| compound | system | theory | remark | result |
|---|---|---|---|---|
| amorphous multicomponent oxide with In, Ga and Zn cations in a mole ratio of 4:2:3 | In atom (neighbours O at 2.10, 2.16, 2.16, 2.27 and 2.36 Å; H at 1.84 Å; nearest metal Ga at 2.85 Å; 1.84 Å from the defect) at an O vacancy holding two H (charge 0; as two H on metals; the missing O was bonded to 3 In and 1 Zn; nearest metals Zn at 2.1 Å, In at 2.2 Å, In at 2.3 Å, In at 2.5 Å and Zn at 3.1 Å) | DFT (r2SCAN) | such values missed their lab check, which had only other elements; a learned potential made the glass | quadrupole coupling constant C_Q of ¹¹⁵In -260 MHz; quadrupolar asymmetry 0.88 |
| amorphous multicomponent oxide with In, Ga and Zn cations in a mole ratio of 5:1:3 | In atom (with a share of the trapped electrons; neighbours O at 2.11, 2.20, 2.20, 2.22 and 2.49 Å; nearest metal In at 2.84 Å; 2.12 Å from the defect) at an O vacancy (charge 0; the missing O was bonded to 3 In and 1 Ga; nearest metals In at 2.0 Å, In at 2.1 Å, In at 2.3 Å, Ga at 2.6 Å and In at 3.5 Å) | DFT (r2SCAN) | such values missed their lab check, which had only other elements; a learned potential made the glass; it may ionize in a larger cell; the sign means little, as η is near 1 | quadrupole coupling constant C_Q of ¹¹⁵In -203 MHz; quadrupolar asymmetry 0.81 |
| amorphous multicomponent oxide with In, Ga and Zn cations in a mole ratio of 1:1:2 | In atom (bonded to 5 O; 3.19 Å from the defect) at interstitial H (charge -1; as a hydroxyl; nearest metals Zn at 2.3 Å, Zn at 2.5 Å, Zn at 2.6 Å, In at 2.9 Å and Zn at 2.9 Å) | DFT (r2SCAN) | such values missed their lab check, which had only other elements; a learned potential made the glass; it may ionize in a larger cell; metals trap two of the electrons, and in HSE06 such forms are almost never as stable as charge +1; includes a lasting rearrangement of the glass | quadrupole coupling constant C_Q of ¹¹⁵In 218 MHz; quadrupolar asymmetry 0.58 |
| amorphous In-Ga oxide (In:Ga = 3:1) | In atom (bonded to 5 O at 2.13 to 2.20 Å), defect-free, quenched sample 1 | HSE06 on r2SCAN geometries | such values missed their lab check, which had only other elements; a learned potential made the glass | quadrupole coupling constant C_Q of ¹¹⁵In 170 MHz |
| amorphous-phase InGaZnO4 | In atom (bonded to 5 O; to 6 O without the defect; 2.32 Å from the defect) at an O vacancy (charge +2; the missing O was bonded to 2 In and 2 Ga; nearest metals Ga at 2.2 Å, In at 2.3 Å, Ga at 2.3 Å, In at 2.7 Å and Zn at 3.0 Å) | HSE06 on r2SCAN geometries | such values missed their lab check, which had only other elements; a learned potential made the glass; includes a lasting rearrangement of the glass | quadrupole coupling constant C_Q of ¹¹⁵In -434 MHz |
| amorphous In-Ga-Zn oxide (In:Ga:Zn = 1:3:2) | In atom (bonded to 5 O; 3.42 Å from the defect) at an O vacancy (charge 0; the missing O was bonded to 1 In, 1 Ga and 1 Zn; nearest metals Ga at 1.4 Å, Zn at 1.6 Å, In at 2.4 Å, Ga at 3.1 Å and In at 3.4 Å) | DFT (r2SCAN) | such values missed their lab check, which had only other elements; a learned potential made the glass | quadrupole coupling constant C_Q of ¹¹⁵In -266 MHz; quadrupolar asymmetry 0.64 |
| amorphous-phase In2O3 | In atom (bonded to 5 O; 3.16 Å from the defect) at interstitial H (charge -1; as H on metal; nearest metals In at 1.8 Å, In at 1.9 Å, In at 3.2 Å, In at 3.3 Å and In at 3.4 Å) | LAK on r2SCAN geometries | such values missed their lab check, which had only other elements; a learned potential made the glass; usually not the lowest form at this charge; includes a lasting rearrangement of the glass | quadrupole coupling constant C_Q of ¹¹⁵In 247 MHz |
| a-In-Ga-O (cation ratio In:Ga = 2:1) | In atom (bonded to 5 O and 1 H; to 6 O without the defect; 1.98 Å from the defect) at an O vacancy holding one H (charge +1; as H on metal; the missing O was bonded to 2 In and 1 Ga; nearest metals Ga at 1.9 Å, In at 2.0 Å, In at 2.1 Å, Ga at 3.4 Å and In at 3.6 Å) | HSE06 on r2SCAN geometries | such values missed their lab check, which had only other elements; a learned potential made the glass; the sign means little, as η is near 1 | quadrupole coupling constant C_Q of ¹¹⁵In -284 MHz |
| amorphous multicomponent oxide with In, Ga and Zn cations in a mole ratio of 3:1:2 | In atom (bonded to 5 O at 2.09 to 2.26 Å), melt-quench model no. 6, without defects | r2SCAN with semicore states | such values missed their lab check, which had only other elements; a learned potential made the glass | quadrupole coupling constant C_Q of ¹¹⁵In -256 MHz |
| a-In-Zn-O (cation ratio In:Zn = 1:1) | In atom (bonded to 5 O; 3.19 Å from the defect) at an O vacancy (charge 0; the missing O was bonded to 2 In and 1 Zn; nearest metals Zn at 1.7 Å, In at 1.7 Å, In at 2.1 Å, In at 3.2 Å and In at 3.4 Å) | DFT (r2SCAN) | such values missed their lab check, which had only other elements; a learned potential made the glass | quadrupole coupling constant C_Q of ¹¹⁵In 270 MHz; quadrupolar asymmetry 0.71 |
| amorphous multicomponent oxide with In, Ga and Zn cations in a mole ratio of 2:1:2 | In atom (bonded to 6 O at 2.08 to 2.40 Å), melt-quench model no. 2, without defects | LAK on r2SCAN geometries | such values missed their lab check, which had only other elements; a learned potential made the glass | quadrupole coupling constant C_Q of ¹¹⁵In 253 MHz |
| amorphous multicomponent oxide with In, Ga and Zn cations in a mole ratio of 10:1:1 | In atom (bonded to 6 O at 2.08 to 2.34 Å), melt-quench model no. 3, without defects | HSE06 on r2SCAN geometries | such values missed their lab check, which had only other elements; a learned potential made the glass | quadrupole coupling constant C_Q of ¹¹⁵In 312 MHz |